Computed values

unpassivated Si(100) reconstructed into asymmetric dimers with p(2×2) periodicity, band of the Si-N stretch of N bonded to two C, Hf and Si (mixed with the skeletal bend at N bonded to two C, Hf and Si; one mode per cell) at the reacting site after the step Hf(NEtMe)4 → Hf(NEtMe)3* + NEtMe*, in-plane cell area of 1.2 nm² | DFT-PBEsol (remark: not checked against measurements; the product may have lower forms) | integrated IR absorption intensity per cell, polarised along the surface normal 5.0 km/mol
amorphous SiO2 with 4.1 OH per nm², band of the antisymmetric C-H stretch of CH3 bonded to Si (4 modes per cell) at the reacting site after the step O-H* + SiMe3Cl → O-SiMe2Cl* + CH4, 1.5 nm² cell | r²SCAN+rVV10 (remark: not checked against measurements; one small patch, and a learned potential made the glass; the product may have lower forms) | integrated IR absorption intensity per cell, polarised along the surface normal 3.1 km/mol